DFT results

Compound  Symmetry  System  Functional  Magnetization M [μB per atom]
FeNiB2  Amm2, #38  -  LDA  0.11
MnFeW2Si4  Pmc2_1, #26  superlattice period 2 + 2  RPBE  0.24
MnCrN2F2  Cmm2, #35  superlattice period 2 + 2  HSE06  0.83
Ce2TeI2  -  nanosheet, bilayer, parallel stacking, I over Te  PBE+D3(BJ)  0.47